Simulation summary

[r²SCAN+rVV10 and r²SCAN] ordered CdTe₀.₇₅Se₀.₂₅ [P-43m, cubic]: stiffness coefficient c11 = 55.9 GPa, stiffness coefficient c12 = 40.0 GPa, stiffness coefficient c44 = 19.5 GPa
[r2SCAN] SrBi₂Nb₂O₉ [Cmc2₁, orthorhombic]: stiffness coefficient c11 = 119 GPa, stiffness coefficient c12 = 50.6 GPa, stiffness coefficient c13 = 29.8 GPa, stiffness coefficient c22 = 189 GPa, stiffness coefficient c23 = 20.5 GPa, stiffness coefficient c33 = 154 GPa